According to hybrid DFT (HSE06), Ti5Pt5Ge3Si2 [R3m] has a lattice constant a of 4.169 Å and a lattice constant c of 51.10 Å.